Simulation summary

V3Mo2 (R-3m)
functional: r2SCAN+SOC
volume: 14.1 Å³ per atom